Calculated properties

| compound | symmetry | functional | result |
|---|---|---|---|
| hexagonal In3AgPd2Y3 | P-62m | r2SCAN | imaginary part of the interband dielectric function at 0.5 eV 18; imaginary part of the interband dielectric function at 0.75 eV 16; imaginary part of the interband dielectric function at 1 eV 28; imaginary part of the interband dielectric function at 1.25 eV 41; imaginary part of the interband dielectric function at 1.5 eV 28; imaginary part of the interband dielectric function at 2 eV 21 |
| tetragonal Ni4La2GeAs3 | P-4m2 | r2SCAN | imaginary part of the interband dielectric function at 3 eV 10; imaginary part of the interband dielectric function at 5 eV 8.5 |
| monoclinic Ag5Pd2Sr4 | P2/m | r2SCAN | imaginary part of the interband dielectric function at 0.5 eV 29; imaginary part of the interband dielectric function at 0.75 eV 21; imaginary part of the interband dielectric function at 1 eV 15; imaginary part of the interband dielectric function at 1.25 eV 13; imaginary part of the interband dielectric function at 1.5 eV 14; imaginary part of the interband dielectric function at 2 eV 11 |
| monoclinic Ga2RuLa | P21/m | r2SCAN | imaginary part of the interband dielectric function at 3 eV 15; imaginary part of the interband dielectric function at 5 eV 9.9 |